- AlGa4N2As3 in R3m: DFT (r2SCAN) a 3.671 Å, lattice constant c 45.49 Å, calculated density 5.244 g/cc, mean nearest-neighbour (NN) spacing 2.168 Å